Calculated properties

Within DFT (LDA), TaC (P63/mmc) (started as wurtzite) is found to have a crystallographic density D$_{x}$ of 12.69 g/cm^3, an average nearest-neighbour interatomic distance of 2.111 Å, a unit-cell edge length a of 3.656 Å, a unit cell dimension c of 4.362 Å and a shortest interatomic distance involving Ta of 2.111 Å. In the lab, TaC (Fm-3m) shows a density of 14.33 g/cm³.
CuN$_{2}$Sb (I$\bar{4}$2d) was studied in DFT (LDA), where its crystallographic density D$_{x}$ equals 6.887 g/cm^3, its average nearest-neighbour interatomic distance equals 2.024 Å and its unit-cell edge length a equals 4.657 Å.
BF$_{2}$Mg$_{2}$O$_{3}$Rb (R32) was studied in DFT-PBE, where its crystallographic density D$_{x}$ equals 2.378 g/cm^3, its average nearest-neighbour interatomic distance equals 1.785 Å, its unit-cell edge length a equals 4.944 Å, its unit cell dimension c equals 22.84 Å and its average nearest-neighbor distance at the 4-coordinate Mg site equals 1.939 Å.
spinel CdLu$_{2}$S$_{4}$ (ε$_{biax}$ = -1.6% in the (001) plane) was studied in DFT-r2SCAN, where its crystallographic density D$_{x}$ equals 5.848 g/cm^3, its average nearest-neighbour interatomic distance equals 2.578 Å, its minimum first-shell distance around Lu equals 2.667 Å, its longest Lu–neighbour distance in the first coordination sphere equals 2.685 Å and its ε$_{zz}$ (z normal to the (001) plane) equals 1.971 %. In experiments on unstrained CdLu2S4 (spinel, Fd-3m), the density is 5.91 g/cm³ (calculated from lattice parameters).
Within DFT-PBE, Na$_{2}$Zn (I4/mcm) is found to have a crystallographic density D$_{x}$ of 2.248 g/cm^3, an average nearest-neighbour interatomic distance of 3.050 Å, a unit-cell edge length a of 7.743 Å, a unit cell dimension c of 5.486 Å and an average nearest-neighbor distance at the 10-coordinate Zn site of 3.111 Å.
Within DFT-r2SCAN, stannite Cu2CdSiTe4 (I-42m) is found to have a crystallographic density D$_{x}$ of 5.764 g/cm^3, an average nearest-neighbour interatomic distance of 2.596 Å, a unit-cell edge length a of 6.148 Å, a unit cell dimension c of 11.86 Å and an average nearest-neighbor distance at the 4-coordinate Cd site of 2.843 Å. In the lab, it shows a density of 5.86 g/cm³ (stannite, 300 K, X-ray) and a = 6.12, c = 11.79 Å (tetragonal).
AgAl$_{5}$Se$_{8}$ (F$\bar{4}$3m) (ε$_{biax}$ = -4.5% in the (001) plane) was studied in DFT-PBE, where its crystallographic density D$_{x}$ equals 4.298 g/cm^3, its average nearest-neighbour interatomic distance equals 2.472 Å, its minimum first-shell distance around Se equals 2.450 Å, its longest Se–neighbour distance in the first coordination sphere equals 3.443 Å and its ε$_{zz}$ (z normal to the (001) plane) equals 17.80 %.
AlGa$_{2}$P$_{3}$ (Cm) was studied in DFT-PBEsol, where its crystallographic density D$_{x}$ equals 3.550 g/cm^3, its average nearest-neighbour interatomic distance equals 2.357 Å, its unit-cell edge length a equals 6.673 Å, its b-axis length equals 11.56 Å, its unit cell dimension c equals 6.673 Å and its β (conventional cell) equals 109.5 deg.
Bi$_{2}$W$_{3}$Zr$_{3}$ (R32) was studied in DFT-PBE, where its crystallographic density D$_{x}$ equals 12.81 g/cm^3, its average nearest-neighbour interatomic distance equals 2.797 Å, its unit-cell edge length a equals 7.605 Å, its unit cell dimension c equals 9.651 Å and its average nearest-neighbor distance at the 14-coordinate W site equals 3.158 Å.
Within PBE+D3(BJ), ZnSnN2 (R3m) is found to have a crystallographic density D$_{x}$ of 6.413 g/cm^3, an average nearest-neighbour interatomic distance of 2.048 Å, a unit-cell edge length a of 3.399 Å, a unit cell dimension c of 16.46 Å and an avg. 1NN shell distance (Sn site) of 2.026 Å.
Within DFT-PBEsol, TaNbP2 (P1) (Cm order) is found to have a crystallographic density D$_{x}$ of 8.989 g/cm^3 and an average nearest-neighbour interatomic distance of 2.514 Å.
Ag$_{2}$CdGe (Fm$\bar{3}$m) was studied in DFT-PBE, where its crystallographic density D$_{x}$ equals 8.594 g/cm^3, its average nearest-neighbour interatomic distance equals 2.930 Å, its unit-cell edge length a equals 6.766 Å and its average nearest-neighbor distance at the 8-coordinate Cd site equals 2.930 Å.